Calculated properties

HSE06 run on FeSi-type RuSi (P213), point defect H_i finished: nearest-neighbour H–Ru distance, charge state +1 = 1.80 Å, nearest-neighbour H–Ru distance, charge state 0 = 1.80 Å